NiTi (space group P31m), at 8 GPa | r2SCAN meta-GGA | density of states within about 0.4 eV of the Fermi energy 0.886 states/eV per atom | spin polarization P close to the Fermi level 21.15 % | maximum spin magnetic moment on a single atom 0.376 Bohr magnetons
RbTlZn₂P₂ (space group P-3m1) | MS-B86bl | calculated lowest direct bandgap 1.253 eV
Au3Mg4 (space group I4/mmm), +2.4% biaxial strain in the (110) plane | r2SCAN meta-GGA | lattice parameter along the a axis 3.555 Å | c 21.22 Å | density ρ 8.526 g/cc | average nearest-neighbor distance 2.763 Å | minimum first-shell coordination distance d_min of Au 2.687 Å | distance from gold to the furthest atom in its first coordination sphere 3.555 Å
CaPdP (space group P63/mmc) | HSE06 hybrid DFT | calculated electronic band gap 0.00 eV
Ni₂PdSn₂ (space group P3m1) | PBEsol+DMFT | calculated electronic band gap 0.00 eV
SrSnS2 (space group Amm2) | r2SCAN meta-GGA | ΔE_f -1.46 eV/atom
manganese disulfide (MnS₂) (space group P6₃mc), spins up-down-up-down | MS-PBEl | magnetic moment 0.00 Bohr magnetons per atom
Ag4TiTe4 (space group I-42m) | HSE06 hybrid DFT | calculated lowest direct bandgap 1.854 eV
CO2 (space group Pnma) | TPSS | calculated electronic band gap 7.09 eV
Pu₂SOBr₂ (space group P-4m2) | r2SCAN meta-GGA | maximum spin magnetic moment on a single atom 5.096 Bohr magnetons
Pt₃Ag₅ (space group R-3m) | r2SCAN meta-GGA | Voigt–Reuss–Hill shear modulus 46.09 GPa | modulus of elasticity (Hill average) 126.1 GPa | C11 252.2 GPa | C12 131.6 GPa | C13 108.8 GPa | C33 236.4 GPa
Nb₅Pt (space group C2/m) | WC (remark: doubtful: it includes the strain energy of another functional's geometry) | ΔE_f -0.25 eV/atom
NbTa5Mo6 (space group Immm), at 6 GPa | HSE06 hybrid DFT | calculated electronic band gap 0.00 eV
Ta2Pt (space group I4/mmm) | revTPSS | density of states within about 0.2 eV of the Fermi energy 0.952 states/eV per atom | mean magnitude of the group velocity on the Fermi surface 3.927 10⁵ m/s
HoBi₂O₄Cl (space group P4/mmm) | LDA+U | magnetic moment 0.50 Bohr magnetons per atom
BaPbZr₂O₆ (space group Amm2), on the lattice of BaPbTi2O6 | GGA-PBEsol | directional harmonic mean hole mass ⟨1/m_h*⟩⁻¹ 0.773 m₀
Ta₆NiAs₂ (space group P-62m) | SevenNet-l3i5 (machine-learned potential) | V/N 16.7 Å3/atom
Fe₄ZnGaN₂ (space group P-6m2) | PET-OMat-S (machine-learned potential) (remark: doubtful: it relaxed to a cell whose proportions differ from the given one's by over 8%) | C44 70.69 GPa | Poisson's ratio from the Hill-averaged bulk and shear moduli 0.294 | isotropic aggregate V_P 5.225 km s⁻¹ | v_t (polycrystal) 2.821 km s⁻¹ | Debye characteristic temperature from elastic data 424.7 K
Ca2BiTaO6 (space group Fm-3m) | PBE0@PBE | calculated lowest direct bandgap 3.744 eV
Ga₅N₂P₂As (space group Imm2), +2% uniaxial strain along [010] | GGA-PBEsol | E(ε) − E(0) 3.170 meV/atom | uniaxial stress (+ tensile, − compressive) 3.042 GPa
Fe₄Co₃PtB₄ (space group Amm2) | GGA-PBEsol (remark: doubtful: two programs disagree under PBEsol) | reflectance R at λ = 589 nm 56.21 % | imaginary refractive index (589 nm) 3.407 | imaginary refractive index (193 nm) 1.969
MgSn₂As₂ (space group Cmc2₁), +2% uniaxial strain along [100], other dimensions held | GGA-PBEsol | average nearest-neighbor distance 2.776 Å | minimum first-shell coordination distance d_min of As 2.696 Å | distance from arsenic to the furthest atom in its first coordination sphere 3.122 Å
Pd₂HfGe₂ (space group I4/mmm) | rVV10 | density of states within about 0.2 eV of the Fermi energy 0.529 states/eV per atom
VNi₂Al (space group P4/mmm), -2% biaxial strain in the (001) plane | HISS | density of states within about 0.2 eV of the Fermi energy 0.546 states/eV per atom | mean magnitude of the group velocity on the Fermi surface 4.377 10⁵ m/s | E(ε) − E(0) 2.640 meV/atom | direction-averaged in-plane stress σ_ip (positive for tension) -2.381 GPa